Simulation summary

* a Si vacancy near the interface of SiO2 on 4H-SiC(1-100), 1.1 Å into the 4H-SiC from interface 2, at a site bonded to 3 C + 1 O: TASK (remark: one site in one model; the defect moves or rebonds away from this site; the same calculation in HSE06 missed its lab check) ε(+2/+1) − E_VBM, 4H-SiC 1.10 eV, ε(+1/0) − E_VBM, 4H-SiC 1.62 eV
* an O vacancy near the interface of Al2O3 on 4H-SiC(0001), 0.8 Å into the amorphous Al2O3 from interface 1, the Si face, (0001), of 4H-SiC against Al2O3: TASK (remark: one site in one model; one charge is only metastable; the glass itself may hold the carrier; includes a wider rearrangement of the stack; the same calculation in HSE06 missed its lab check) ε(0/-2) − E_VBM, 4H-SiC 3.67 eV